PBE+D3(BJ) run on HfMoS4 (P-6m2), -1.5% biaxial strain in the (0001) plane finished: relative change in the (0001) interplanar spacing = 0.435 %
PBE run on anatase-type zirconia finished: structural energy difference relative to the P21/c form = 7.35 meV atom⁻¹